First-principles data

additional F atom in a-Hf₄₁Si₁₁N₄₈, no ZPVE, mean of per-cell values by PBEsol on rescaled r2SCAN geometries (remark: not checked against measurements; a most stable site has a host atom moved to another place, and a lower one may have been missed; for H in metallic glasses such barriers are mostly above the measured ones; a learned potential made the glass) → activation barrier for diffusion 2.50 eV
additional B atom in a-Ta₃₆Si₁₄N₅₀, no ZPVE, mean of per-cell values by PBEsol on rescaled r2SCAN geometries (remark: not checked against measurements; the glass itself settled at a site, which makes this unsure; the glass itself settled at a saddle, which makes this unsure; a most stable site has a host atom moved to another place, and a lower one may have been missed; for H in metallic glasses such barriers are mostly above the measured ones; a learned potential made the glass) → activation barrier for diffusion 2.50 eV
additional N atom in a-Ru₇₀Ta₃₀, no ZPVE, mean of per-cell values by r2SCAN (remark: not checked against measurements; the glass itself settled at a site, which makes this unsure; a most stable site has a host atom moved to another place, and a lower one may have been missed; for H in metallic glasses such barriers are mostly above the measured ones; a learned potential made the glass) → activation barrier for diffusion 1.73 eV
additional He atom in a-Ti₃₅Si₂₂N₄₃, single configuration, highest saddle point along the easiest infinite (percolating) pathway, Ti/Ti/N neighbours at 1.93/2.21/2.25 Å, no zero-point correction by RPBE on rescaled r2SCAN geometries (remark: not checked against measurements; a lowest site has an imaginary mode, so a lower one may exist; for H in metallic glasses such barriers are mostly above the measured ones; a learned potential made the glass) → activation barrier for diffusion 2.50 eV
additional F atom in a-TaC, in one cell, at the highest saddle of the easiest endless path, with nearby atoms Ta 2.13, Ta 2.16, C 2.27, Ta 2.27, C 2.32, Ta 2.34, Ta 2.67 Å away, without zero-point energy by RPBE on rescaled r2SCAN geometries (remark: not checked against measurements; a site's energy may be too low, if the glass itself settled; a most stable site has a host atom moved to another place, and a lower one may have been missed; for H in metallic glasses such barriers are mostly above the measured ones; a learned potential made the glass) → activation barrier for diffusion 2.82 eV
an extra Ar atom in amorphous Ti37Al27C36, mean over cells, without zero-point energy by r2SCAN (remark: not checked against measurements; a site's energy may be too low, if the glass itself settled; a saddle's energy may be too low, if the glass itself settled; a most stable site has a host atom moved to another place, and a lower one may have been missed; an unconverged hop may be higher; leaves out a cell with no converged saddle; for H in metallic glasses such barriers are mostly above the measured ones; a learned potential made the glass) → activation barrier for diffusion 3.12 eV
additional S atom in a-Ti₃₅Al₁₅N₅₀, in one cell, at the highest saddle of the easiest endless path, with nearby atoms Al 2.25, Al 2.33, Ti 2.34, Ti 2.58, Ti 2.79 Å away, without zero-point energy by PBEsol on rescaled r2SCAN geometries (remark: not checked against measurements; the glass itself settled at a site, which makes this unsure; a site's energy may be too low, if the glass itself settled; a most stable site has a host atom moved to another place, and a lower one may have been missed; one hop may have a higher saddle; for H in metallic glasses such barriers are mostly above the measured ones; a learned potential made the glass) → activation barrier for diffusion 3.92 eV
an extra F atom in amorphous Ta50Si20N30, in one cell, at the highest saddle of the easiest endless path, with nearby atoms Ta 2.02, Ta 2.27, N 2.36 Å away, without zero-point energy by r2SCAN (remark: not checked against measurements; a most stable site has a host atom moved to another place, and a lower one may have been missed; for H in metallic glasses such barriers are mostly above the measured ones; a learned potential made the glass) → activation barrier for diffusion 2.52 eV
additional Br atom in a-Ti₃₇Al₂₇C₃₆, in one cell, at the highest saddle of the easiest endless path, with nearby atoms Al 2.35, Ti 2.44, Al 2.60, Ti 2.64, Al 2.69 Å away, without zero-point energy by RPBE on rescaled r2SCAN geometries (remark: not checked against measurements; a most stable site has a host atom moved to another place, and a lower one may have been missed; for H in metallic glasses such barriers are mostly above the measured ones; a learned potential made the glass) → activation barrier for diffusion 3.84 eV
additional Cl atom in a-Ru₇₀Ta₃₀, no ZPVE, mean of per-cell values by r2SCAN (remark: not checked against measurements; a most stable site has a host atom moved to another place, and a lower one may have been missed; an unconverged hop may be higher; for H in metallic glasses such barriers are mostly above the measured ones; a learned potential made the glass) → activation barrier for diffusion 1.98 eV
additional O atom in a-W₄N, one supercell, top saddle on the easiest periodic (endless) path, surrounded by W at 1.93, 1.95, 2.16, 2.19 Å, no zero-point energy by PBEsol on rescaled r2SCAN geometries (remark: not checked against measurements; a site's energy may be too low, if the glass itself settled; a most stable site has a host atom moved to another place, and a lower one may have been missed; for H in metallic glasses such barriers are mostly above the measured ones; a learned potential made the glass) → activation barrier for diffusion 2.03 eV
additional S atom in a-MoN, one supercell, saddle-point configuration of the least-barrier path connecting periodic images, distances to N 1.91 Å and to Mo 2.31, 2.33, 2.33, 2.61, 2.90 Å, classical (no ZPE) by r2SCAN (remark: not checked against measurements; a most stable site has a host atom moved to another place, and a lower one may have been missed; for H in metallic glasses such barriers are mostly above the measured ones; a learned potential made the glass) → activation barrier for diffusion 3.90 eV
additional Ar atom in a-TiSi, in one cell, at the highest saddle of the easiest endless path, with nearby atoms Ti 2.34, Ti 2.40, Ti 2.45, Si 2.68 Å away, without zero-point energy by RPBE on rescaled r2SCAN geometries (remark: not checked against measurements; a site's energy may be too low, if the glass itself settled; a most stable site has a host atom moved to another place, and a lower one may have been missed; the chain of hops may not join up in DFT; for H in metallic glasses such barriers are mostly above the measured ones; a learned potential made the glass) → activation barrier for diffusion 2.95 eV
additional F atom in a-Ir₄₅Ta₅₅, one supercell, top saddle on the easiest periodic (endless) path, surrounded by Ta at 2.06, 2.07, 2.10, 2.43 Å, no zero-point energy by r2SCAN (remark: not checked against measurements; a site's energy may be too low, if the glass itself settled; a most stable site has a host atom moved to another place, and a lower one may have been missed; the search's rougher settings may have chosen the wrong site or path; an unconverged hop may be higher; for H in metallic glasses such barriers are mostly above the measured ones; a learned potential made the glass) → activation barrier for diffusion 2.01 eV
an extra F atom in amorphous Ti37Al27C36, in one cell, at the highest saddle of the easiest endless path, with nearby atoms Al 1.73, Ti 2.01, Al 2.54 Å away, without zero-point energy by r2SCAN (remark: not checked against measurements; a site's energy may be too low, if the glass itself settled; a cell of the glass isn't fully settled; the settled glass's own saddles weren't calculated, which makes the barrier unsure; a most stable site has a host atom moved to another place, and a lower one may have been missed; for H in metallic glasses such barriers are mostly above the measured ones; a learned potential made the glass) → activation barrier for diffusion 1.80 eV
additional S atom in a-TiSi, no ZPVE, mean of per-cell values by r2SCAN (remark: not checked against measurements; a site's energy may be too low, if the glass itself settled; a most stable site has a host atom moved to another place, and a lower one may have been missed; one hop may have a higher saddle; an unconverged hop may be higher; for H in metallic glasses such barriers are mostly above the measured ones; a learned potential made the glass) → activation barrier for diffusion 2.86 eV